GGA-PBE gives an Au-for-Pb substitution in Pb2S3Sn [P-3m1, No. 164] (1 in 8) a ΔE_sub of 1.78 eV.
GGA-PBEsol predicts that a Zn-for-Al substitution (site 1 of 3) in Al6NbW [Cmmm, No. 65] (1 in 24) has a ΔE_sub of -0.21 eV.
MACE-MPA-0 (machine-learned potential) predicts that In substituting for Sn (6-fold site) in Zr10Sn7 [P-31m] (1 in 14) has a ΔE_sub of 0.70 eV.
MACE-MPA-0 (machine-learned potential) gives a Se-for-S substitution (site 5 of 6) in MgS3Zn2 [P3m1, No. 156] (1 in 24) a ΔE_sub of 0.52 eV.
GGA-PBEsol gives a Ni-for-Co substitution in Co2Si2Zr [I4/mmm, No. 139] (1 in 10) a ΔE_sub of 0.09 eV.
LDA predicts that a Mg-for-Bi substitution in Bi2Cs [Fd-3m, No. 227] (1 in 16) (remark: doubtful: it includes the strain energy of another functional's geometry) has a ΔE_sub of 0.24 eV.
MACE-MPA-0 (machine-learned potential) gives a Nb-for-Hf substitution in C15 HfZn2 (1 in 8) a ΔE_sub of 0.22 eV.
LDA predicts that a N-for-O substitution (next to 2 Ta) in NbO5Ta [Pm, No. 6] (1 in 20) (remark: doubtful: it includes the strain energy of another functional's geometry) has a ΔE_sub of 5.50 eV.
PET-OMat-S (machine-learned potential) gives substitutional Si in Cu [Fm-3m, No. 225] (1 in 27) a ΔE_sub of -0.32 eV.
PET-OMat-S (machine-learned potential) predicts that a Ge-for-Si substitution in AlMo6Si [Pm-3, No. 200] (1 in 4) has a ΔE_sub of 0.63 eV.
r²SCAN gives a S-for-Br substitution in a sheet of BrC2IY2 (1 in 4) (remark: doubtful: it includes the strain energy of another functional's geometry) a ΔE_sub of 0.56 eV.
GGA-PBE predicts that a Ge-for-C substitution in 2H-CSi [P63mc, No. 186] (1 in 18) (remark: doubtful: it includes the strain energy of another functional's geometry) has a ΔE_sub of 4.46 eV.
rVV10 predicts that a Nb-for-Ta substitution in O4TaW [P-6m2, No. 187] (1 in 4) has a ΔE_sub of 0.07 eV.
PBE+D3(BJ) gives a Cd-for-Mg substitution (12-fold site) in La2Mg17 [P63/mmc, No. 194] (1 in 34) (remark: doubtful: it includes the strain energy of another functional's geometry) a ΔE_sub of -0.33 eV.
GGA-PBEsol predicts that a Ga-for-Cd substitution in spinel CdCr2O4 (1 in 4) has a ΔE_sub of -0.14 eV.
PET-OMat-S+D3(BJ) (machine-learned potential) predicts that a Sb-for-Si substitution (site 1 of 2) in C2SiTi [P3m1, No. 156] (1 in 8) has a ΔE_sub of 2.18 eV.